## YAgSn2Se4 in P2/m
r2SCAN+SOC results
remark: The undoped crystal's own electrons and holes change the coefficient by 10 μV/K or more up to 10¹⁸ per cm³ at 600 K and up to 10¹⁹ at 900 K, and the second set's often at heavier doping and lower temperature too. Those values hang on the gap, and on giving electrons and holes the same relaxation time. r2SCAN usually makes a gap too narrow. HSE06 gives these bands a gap of 0.90 eV
S$_{undoped}$(600 K) with DOS scattering: 9 μV K⁻¹

## 2L-ZnIn$_2$S$_4$
r2SCAN+rVV10 results
k$_n$: 47.3 GPa/nm
shear stiffness per unit area: 14.1 GPa/nm
interlayer distance between facing atomic planes: 2.959 angstrom

## CaYCuTeSe$_2$ in Cmcm, chromium-on-copper substitution
DD-RSH-CAM results
(0/1+) donor level above the valence band: 0.65 eV
(0/1+) donor level below the conduction band: 1.09 eV

## Sc$_6$FeSb$_2$ in P$\bar{6}$2m
r2SCAN meta-GGA results
Curie point: 177 K
magnetic transition temperature from mean-field theory (MFT): 242 K
paramagnetic Curie–Weiss temperature: 242 K
magnon energy bandwidth: 93 meV